{"formula": "pristine Cu(111)", "case": "bis(diethylamino)silane adsorbed on a full inhibitor layer of aniline (bound by aniline → C6H6N* + ½ H2; 5.4 per nm²), 1.48 nm² supercell", "xc": "r²SCAN+rVV10", "remark": "not checked against measurements", "molecular adsorption energy (negative if bound) [eV]": -0.53}
{"formula": "bare W(110)", "case": "reaction MoF6 → MoF5* + F* at a full inhibitor layer of butanethiol (bound by BuSH → C4H9S* + ½ H2; 6.1 per nm²), 1.48 nm² cell, gas at 10 Pa", "xc": "transition-state theory on r²SCAN+rVV10", "remark": "not checked against measurements; each molecule is taken to wait as the bound ion; from a constrained structure, not a true saddle; other bonds change too; the adsorbed precursor is ionized, so this holds only at about one per cell; the inhibitors move aside, over an unknown barrier; the top may be a constrained point on the way into the layer; with estimated vibrations", "log10 of the net rate per site in s⁻¹, ignoring competing reactions (250 °C)": -6.0, "log10 of the net rate per site in s⁻¹, ignoring competing reactions (400 °C)": -2.2, "log10 of the net rate per site in s⁻¹, ignoring competing reactions (550 °C)": -1.4}
{"formula": "monoclinic HfO2(-111) hydroxylated to 2.3 OH/nm² at terminal sites and 2.3 OH/nm² at bridging sites", "case": "reaction MoCl5 → MoCl4* + Cl* at a full inhibitor layer of aniline (bound by aniline + OH* → C6H6N* + H2O; 4.6 per nm²), 1.31 nm² periodic slab, gas held at 10 Pa", "xc": "transition-state theory on rev-vdW-DF2//r²SCAN+rVV10", "remark": "not checked against measurements; from a constrained structure, not a true saddle; the final products' energy is unknown; with estimated vibrations", "log10 of the net rate per site in s⁻¹, ignoring competing reactions (250 °C)": -56.2, "log10 of the net rate per site in s⁻¹, ignoring competing reactions (400 °C)": -43.8, "log10 of the net rate per site in s⁻¹, ignoring competing reactions (550 °C)": -36.0}
{"formula": "dimerized (100) face of Si0.5Ge0.5 (2×1 reconstruction, every dimer atom singly H-terminated)", "case": "reaction Si-H* + MoOCl4 → Si-Cl* + MoHOCl3, 1.22 nm² supercell", "xc": "r²SCAN+rVV10", "remark": "this method missed its lab check on barriers; a higher saddle may lie on the way; a lower path may exist; an electron probably moves on adsorption; one random arrangement of the alloy", "activation barrier (from the adsorbed state) [eV]": 0.86}
{"formula": "pristine (100) surface of TiN", "case": "(1,3-cyclohexadiene)(p-cymene)ruthenium adsorbed on a full inhibitor layer of aniline (bound by aniline → C6H6N* + ½ H2; 4.5 per nm²), 1.78 nm² supercell", "xc": "transition-state theory on optB88-vdW//r²SCAN+rVV10", "remark": "not checked against measurements; with estimated vibrations", "log10 of the rate constant of molecular desorption in s⁻¹ (150 °C)": 10.4, "log10 of the rate constant of molecular desorption in s⁻¹ (250 °C)": 12.0}
{"formula": "amorphous Al2O3 with 7.2 OH/nm²", "case": "reaction O-H* + MoO2Cl2 → O-MoO2Cl* + HCl at a full inhibitor layer of acetylacetone (enol) (bound by Hacac + OH* → C5H7O2* + H2O; 3.6 per nm²), less one molecule per cell,, 1.11 nm² periodic slab, gas held at 10 Pa", "xc": "transition-state theory on rev-vdW-DF2//r²SCAN+rVV10", "remark": "not checked against measurements; from a constrained structure, not a true saddle; one patch of a glass that a learned potential made; the slab has a lower form; the top may be a constrained point on the way into the layer; with estimated vibrations", "Arrhenius activation energy of the reaction from the adsorbed state (400 °C) [eV]": 0.27, "log10 of the rate constant of the reaction from the adsorbed state in s⁻¹ (400 °C)": 9.3, "log10 of the reaction probability per collision (400 °C)": -6.0}
{"formula": "amorphous SiO2 with 4.1 OH/nm²", "case": "reaction O-H* + AlH3(NMe3) → O-AlH2(NMe3)* + H2 (AlH3(NMe3) = trihydrido(trimethylamine)aluminium) at a full inhibitor layer of (dimethylamino)trimethylsilane (bound by SiMe3(NMe2) + H* → SiC3H9* + C2H7N; 2.8 per nm²), less one molecule per cell,, 1.45 nm² supercell", "xc": "rev-vdW-DF2//r²SCAN+rVV10", "remark": "not checked against measurements; one patch of a glass that a learned potential made; the slab has a lower form", "transition-state energy (relative to the separated reactants) [eV]": 0.26, "activation barrier (from the adsorbed state) [eV]": 0.86, "shift of the transition-state energy by the inhibitor (inhibited less uninhibited surface, each at its best site) [eV]": 0.96, "reaction energy (from the separated reactants to the adsorbed products) [eV]": -1.43, "reaction energy (from the separated reactants to the separated products) [eV]": -1.65}
{"formula": "amorphous MoO3 with 4.1 OH per nm² (a model of molybdenum's native oxide), carrying the product of O-H* + Ru(C6H6)(chd) → O-Ru(C6H6)(chd·H)*", "case": "reaction Ru(C6H6)(chd·H)* + H2 → Ru(chd·H)(H2)* + C6H6, 1.46 nm² periodic slab, gas held at 10 Pa", "xc": "transition-state theory on r²SCAN+rVV10", "remark": "not checked against measurements; a lower path may exist; from a constrained structure, not a true saddle; its electronic state is in doubt; one patch of a glass that a learned potential made; the precursor's own reaction is doubtful; with estimated vibrations", "Arrhenius activation energy of the reaction from the adsorbed state (250 °C) [eV]": 1.50, "log10 of the prefactor of the reaction from the adsorbed state in s⁻¹ (250 °C)": 11.4, "log10 of the rate constant of the reaction from the adsorbed state in s⁻¹ (250 °C)": -3.1, "log10 of the reaction probability per collision (250 °C)": -16.3}
{"formula": "0.25 ML O(hcp)/Ru(0001) in the (2×2) phase", "case": "reaction HfCp(NMe2)3 → Hf(NMe2)3* + C5H5* (HfCp(NMe2)3 = (cyclopentadienyl)tris(dimethylamido)hafnium), 1.01 nm² supercell", "xc": "r²SCAN+rVV10", "remark": "this method missed its lab check on barriers; from a constrained structure, not a true saddle", "transition-state energy (relative to the separated reactants) [eV]": -1.77}
{"formula": "a-Si3N4 with 4.3 NH2/nm² and 4.3 NH/nm²", "case": "tetrakis(dimethylamido)hafnium adsorbed on a full inhibitor layer of pinacolborane (bound by HBpin + H* → BC6H12O2* + H2; 1.7 per nm²), 1.16 nm² supercell", "xc": "optB88-vdW//r²SCAN+rVV10", "remark": "not checked against measurements; one patch of a glass that a learned potential made; the slab has a lower form", "molecular adsorption energy (negative if bound) [eV]": -1.18}
{"formula": "amorphous WO3 with 4.1 OH per nm² (a model of tungsten's native oxide)", "case": "reaction O-H* + MoO2Cl2 → O-MoO2Cl* + HCl at a full inhibitor layer of 3-hexyne (bound by hexyne + H* → C6H11*; 2.7 per nm²), 1.46 nm² cell, gas at 10 Pa", "xc": "transition-state theory on HSE06-D3(BJ)//r²SCAN+rVV10", "remark": "not checked against measurements; from a constrained structure, not a true saddle; one patch of a glass that a learned potential made; with estimated vibrations", "log10 of the net rate per site in s⁻¹, ignoring competing reactions (250 °C)": -12.8, "log10 of the net rate per site in s⁻¹, ignoring competing reactions (400 °C)": -10.1, "log10 of the net rate per site in s⁻¹, ignoring competing reactions (550 °C)": -8.4}
{"formula": "wurtzite CoO(0001) with 5.7 bridging OH per nm² (a model of cobalt's native oxide), carrying the product of Ru(EtCp)2 → C14H17Ru* + H* (by C-H scission, and then H2O leaves to the gas, taking the surface's OH with it)", "case": "reaction Ru(EtCp)(C7H8)* + H2 → RuH(C7H8)* + EtCpH, 1.40 nm² cell", "xc": "HSE06-D3(BJ)//r²SCAN+rVV10", "remark": "not checked against measurements; a higher saddle may lie on the way; a lower path may exist; a spin crossing wasn't calculated; the precursor's own reaction is doubtful", "activation barrier (from the adsorbed state) [eV]": 2.34, "transition-state energy (relative to the separated reactants) [eV]": 2.23}
{"formula": "hydroxylated hexagonal La2O3(0001), with 10.0 OH per nm²", "case": "MoO2Cl2 adsorbed on a full inhibitor layer of butanethiol (bound by BuSH + OH* → C4H9S* + H2O; 5.8 per nm²), 1.20 nm² cell, gas at 10 Pa", "xc": "transition-state theory on r²SCAN+rVV10", "remark": "not checked against measurements; the slab has a lower form; the surface has many forms, and lower ones may exist; with estimated vibrations", "log10 of the equilibrium fractional coverage by the intact molecule, ignoring reactions (400 °C)": -11.0}
{"formula": "pristine Mo(110)", "case": "reaction [C8H17S]* + MoO2Cl2 → Cl* + [C8H17S]MoO2Cl at a full inhibitor layer of 1-octanethiol (bound by OctSH → C8H17S* + ½ H2; 5.9 per nm²), less one molecule per cell,, 1.54 nm² periodic slab, gas held at 10 Pa", "xc": "transition-state theory on rev-vdW-DF2//r²SCAN+rVV10", "remark": "not checked against measurements; from a constrained structure, not a true saddle; the reference layer relaxed to a lower form; the top may be a constrained point on the way into the layer; with estimated vibrations", "log10 of the rate constant of the reaction from the adsorbed state in s⁻¹ (400 °C)": 6.3}
{"formula": "disordered RuO2 layer on Ru(0001), with 3.8 OH per nm² (a model of ruthenium's native oxide)", "case": "reaction Mo(NMe2)4 → C8H23MoN4* + H* (by C-H scission; Mo(NMe2)4 = tetrakis(dimethylamido)molybdenum), 1.57 nm² cell", "xc": "r²SCAN+rVV10", "remark": "this method missed its lab check on barriers; one patch of a glass that a learned potential made", "transition-state energy (relative to the separated reactants) [eV]": -3.09}
{"formula": "(110)-oriented silicon terminated with one hydrogen per topmost surface atom", "case": "reaction Si-H* + Ge2H6 → Si-GeH3* + GeH4, 1.25 nm² supercell", "xc": "r²SCAN+rVV10", "remark": "not checked against measurements", "reaction energy (from the separated reactants to the separated products, with the product in its lowest form found) [eV]": -0.06}